DFT results

stannic oxide (No. 136), rutile-type structure, uniaxial tension along [100], other stresses relaxed
functional: r²SCAN
elastic modulus E in the small-strain limit: 125 GPa

disilicon dinitride oxide (No. 36), sinoite-type, axes ordered c < b < a, [001] uniaxial tension, transverse and shear stresses relaxed
functional: r²SCAN
elastic modulus E in the small-strain limit: 331 GPa